LiH2N in I-4 (at 2 GPa) was studied in DFT-PBEsol, where its mh* (harmonic average over directions) equals 3.602 m0.